Simulation summary

Compound, Case, Method, Remark, Reaction energy (electronic) [eV], "ΔrG at 200 °C, pi = 1 bar for every gas [eV]", "ΔrG at 300 °C, pi = 1 bar for every gas [eV]", "ΔrG at 400 °C, pi = 1 bar for every gas [eV]"
reaction Ir(EtCp)(cod)(g) + 81/2 H2O2(g) → Ir(s) + 15 CO2(g) + 51 H2O(g), "cod: 1,5-cyclooctadiene", optB88-vdW//rev-vdW-DF2, "this method missed its lab check, putting depositions too far uphill", -124.80, -141.80, -145.16, -148.42
reaction Rh(Me-amd)(CO)2(g) + 5/2 O3(g) → Rh(s) + 2 HCN(g) + 3 CO(g) + 5/2 O2(g) + CH4(g) + 3/2 H2O(g), "Me-amd: N,N'-dimethylacetamidinate", optB88-vdW//rev-vdW-DF2, "this method missed its lab check, putting depositions too far uphill", -4.13, -9.06, -10.00, -10.93
reaction Mo(PhMe)2(g) + 14 O2(g) → Mo(s) + 14 CO2(g) + 8 H2(g), -, RPBE//rev-vdW-DF2, "this method missed its lab check, putting depositions too far uphill", -55.05, -59.83, -60.61, -61.43
reaction Ru(cod)(CO)3(g) + 8 (CH3)2NNH2(g) → Ru(s) + 8 CH3NCH2(g) + 8 HCN(g) + 3 CO(g) + 14 H2(g), "cod: 1,5-cyclooctadiene", RPBE//rev-vdW-DF2, "this method missed its lab check, putting depositions too far uphill", 13.57, -7.46, -10.96, -14.49